DFT results

Calculations on In2NP (Pmm2, orthorhombic) with MACE-MPA-0 (machine-learned potential) yield an E_f of 0.02 eV atom⁻¹.